At the r2SCAN with HSE06's shift level, Zr0.9La0.1Ox glass (remark: a learned potential made the glass) shows a theoretical optical band gap (Tauc) of 5.12 eV and an index of refraction at 633 nm of 2.192.